Calculated properties

With r²SCAN, we obtain for cubic K2AgPdF6 (space group Fm-3m) a magnetic moment per atom of 0.1 μ_B/atom.
With r²SCAN, we obtain for Hf2TaCo2 (space group Immm) an ε″ (interband, 0.5 eV) of 69, an ε″ (interband, 0.75 eV) of 48, an ε″ (interband, 1 eV) of 45, an ε″ (interband, 1.25 eV) of 42, an ε″ (interband, 1.5 eV) of 33 and an ε″ (interband, 2 eV) of 26.
With r²SCAN, we obtain for trigonal K3Sr(BO3)2 (space group P-3m1) an ωp of 0.98 eV, a r.m.s. Fermi speed of 1.16 ×10⁵ m/s, a ρλ of 62.6 ×10⁻¹⁶ Ω m², a lowest Drude plasma frequency of 0.17 eV, a largest principal plasma frequency of 1.19 eV and a ρ × λ (best axis) of 42.3 ×10⁻¹⁶ Ω m².
Calculations on Tl2AgICl6 (space group C2/m) with r2SCAN+rVV10 yield a per-atom electron population of the occupied Tl(6s) states of 2.0, a Tl 6s-band center vs. VBM (occupied states) of -4.09 eV, a per-atom electron population of the occupied Tl(6p) states of 0.7, a per-atom electron population of the occupied Ag(4d) states of 9.7, an Ag 4d-band center vs. VBM (occupied states) of -2.94 eV and a per-atom electron population of the occupied I(5p) states of 4.0.